* InGaZnO4 quenched into the amorphous state at 270 K ps⁻¹, O atom (bonded to 2 In and 1 Ga; 2.83 Å from the defect) at interstitial H (charge -1; as H on metal; nearest metals Zn at 1.7 Å, In at 1.8 Å, Zn at 2.9 Å, Ga at 3.2 Å and In at 3.4 Å): HSE06 on r2SCAN geometries (remark: such values missed their lab check; a learned potential made the glass; usually not the lowest form at this charge; includes a lasting rearrangement of the glass) C_Q(¹⁷O) 4.72 MHz
* non-crystalline In–Ga–Zn oxide with [In]:[Ga]:[Zn] = 1:1:2, O atom (bonded to 2 Ga and 1 Zn; 3.53 Å from the defect) at an O vacancy (charge +2; the missing O was bonded to 1 In and 2 Ga; nearest metals In at 2.2 Å, Ga at 3.0 Å, Ga at 3.0 Å, Zn at 3.1 Å and Ga at 3.4 Å): r²SCAN (remark: such values missed their lab check; a learned potential made the glass) C_Q(¹⁷O) 4.62 MHz, electric-field-gradient (EFG) asymmetry η 0.04